Formula; Space group; Functional; Result
Hf4TaRu5; P4/mmm; r2SCAN meta-GGA; "closest Ta–Ru contact distance 2.74 Å; closest Hf–Ru contact distance 2.78 Å"
Ba2RhN2; I4/mmm; r2SCAN meta-GGA; "number of electrons in occupied 5p states per Ba atom 6.0; EF-referenced center of mass of the occupied Ba 5p partial DOS -13.14 eV; number of electrons in occupied 4d states per Rh atom 7.7; EF-referenced center of mass of the occupied Rh 4d partial DOS -2.99 eV; number of electrons in occupied 2p states per N atom 4.3; EF-referenced center of mass of the occupied N 2p partial DOS -2.88 eV"
LaYPdZn; Amm2; r2SCAN meta-GGA; "electric field gradient Vzz at Pd -11.2 ×10²¹ V/m²; asymmetry parameter of the electric field gradient at Pd 0.45; magnitude of CQ(Pd) 179 MHz; highest Pd NQR frequency 51.8 MHz; electric field gradient Vzz at Zn 3.59 ×10²¹ V/m²; asymmetry parameter of the electric field gradient at Zn 0.16"
Cs2ZnSn; Cmcm; r2SCAN shifted to the HSE06 gap; "n∞ 3.02; electronic contribution to the dielectric constant 9.12; index of refraction at 589 nm 3.66; birefringence in the long-wavelength limit 0.680; Δn at 589 nm 1.177; direct-transition absorption onset at α = 1 × 10⁴ cm⁻¹ 1.13 eV"